First-principles data

* an isolated pair of neutral Mg and Cu atoms, lowest electronic state found, spin-unrestricted: scalar-relativistic r2SCAN ⟨S²⟩ at 0.15 Å 0.76, ⟨S²⟩ at 0.2 Å 0.76, ⟨S²⟩ at 0.25 Å 0.76, ⟨S²⟩ at 0.3 Å 0.76, ⟨S²⟩ at 0.35 Å 0.76, ⟨S²⟩ at 0.4 Å 0.75